Computed values

According to PBEsol, Sc5InN6 in P2/m has a minimum optical phonon frequency ω_min at the Γ point (imaginary modes negative) of 125.4 cm-1.